First-principles data

Crystal & Symmetry & System & Theory & Remark & Result \\
\hline
splitting of surface-bound HCOOH into surface-bound HCOO and H on the iridium (111) surface already carrying 1.9 cyclopentadienyl ligands per square nanometer & - & 1.61 nm² cell & optB88-vdW//rev-vdW-DF2 & the same calculation in rev-vdW-DF2 missed its lab check on clean surfaces' barriers; the layer has a lower arrangement that the search missed & reaction barrier measured from the adsorbed reactant 0.14 eV; reverse barrier height, E$_b$,rev, from products at infinite separation on the surface 0.89 eV \\
amorphous In-Zn oxide (In:Zn = 2:1) & - & O atom (bonded to 2 In and 2 Zn; to 2 In and 1 Zn without the defect; 1.58 Å from the defect) at an O vacancy (charge +2; the missing O was bonded to 2 In and 1 Zn; nearest metals Zn at 1.5 Å, In at 2.1 Å, Zn at 2.7 Å, In at 2.9 Å and Zn at 3.1 Å) & r2SCAN meta-GGA & not checked against measurements; a learned potential made the glass; without the cell's charged background, about 0.2 eV higher per unit of positive charge; with the core hole its sign may differ & initial-state O 1s binding energy relative to the average for oxygen in the defect-free film -0.22 eV; O 1s binding energy shift in the initial-state approximation, relative to the same atom without the defect -0.06 eV \\
an O vacancy with added 2 H near the interface of Al2O3 on 4H-SiC(0001) & - & 0.8 Å into the amorphous Al2O3 from interface 1, the Si face, (0001), of 4H-SiC against Al2O3 & r2SCAN meta-GGA & one site in one model; a metastable level in HSE06; the passivant doesn't stay bonded at the defect; the same calculation in HSE06 missed its lab check & defect level (+4/+3) above E$_V$ of 4H-SiC 0.28 eV \\
product complex of the gas-phase ligand exchange Mo(N(CH3)2)4 + Al(CH3)3 → Mo(N(CH3)2)3(CH3) + Al(N(CH3)2)(CH3)2 & - & singlet & r2SCAN-D4//ωB97X-D3(BJ) (ωB97X-V for some structures) & not checked against measurements; spin-contaminated & ΔH_298 with respect to the isolated reactants -96.0 kJ mol⁻¹ \\
otherwise H-covered Ge(001)-2×1 & - & gain peak (mostly the symmetric Ge-H stretch of GeH3 bonded to Ge) in the infrared difference spectrum (after less before, reacting groups only, field normal to the surface, 20 cm-1 line width) of the step Ge2H6(g) → GeH3* + GeH3* (at the two atoms of one dimer (bare Ge and bare Ge)), 2.6 nm² cell & r2SCAN+rVV10 & the product may have lower forms & harmonic frequency ω 2118 cm⁻¹ \\
sapphire (Al$_2$O$_3$) & - & complex of Al-site C and Al-site C ($\mathrm{C_{Al}}$–$\mathrm{C_{Al}}$), charge +3, spin 1/2, about C1 symmetry, nucleus: O with 3 Al at 1.89 to 1.99 Å, with the most spin & DD-PBE0 on HSE06 geometries & - & a$_{iso}$(¹⁷O) -60.6 MHz; anisotropic part b of the ¹⁷O hyperfine interaction (A∥ = a$_{iso}$ + 2b) -127 MHz; ¹⁷O NQCC -13.2 MHz; atomic spin population (Voronoi partitioning) 0.822 electrons \\
alpha-AlF$_3$ & R$\bar{3}$c & Al-site Pb ($\mathrm{Pb_{Al}}$) & r2SCAN with HSE06 band edges & this method missed its lab check & highest stable charge state 1 e; lowest stable defect charge state -1 e \\
InP & F$\bar{4}$3m & brittle cleavage on a (110) plane containing an interstitial hydrogen layer, 2.03 H per nm² or 1 per 2 primitive cells of the plane, neutral cell, cut between atomic planes 2.09 Å apart, with In and P outermost on both sides & r2SCAN meta-GGA & - & cleavage stress σ at an opening of 2.2 Å (unrelaxed) 2.55 GPa \\